Calculated properties

crystal & space group & case & theory & remark & result \\
\hline
trigonal CsCu₃S₂ & P3̄m1 & neutral copper-on-sulfur antisite defect, periodic cell with 36 atoms & r2SCAN & - & mean outward shift of the defect site's first shell of neighbours 0.155 Å; largest shift of a host atom 0.405 Å \\
(110)-oriented zinc blende lithium chloride surface & - & 3.8 Å thick & LAK & - & ionization potential 8.27 eV \\
hexagonal HfNbN₂ & P6̄m2 & neutral carbon in an interstitial position, supercell size: 48 atoms, reference: pure elements & HSE06 & doubtful: it includes the strain energy of another functional's geometry & formation energy 4.88 eV \\
MoPd3 & I4/mmm & (100) surface, 7.7 Å film & SevenNet-0 (machine-learned potential) & - & surface energy 1.77 J/m2 \\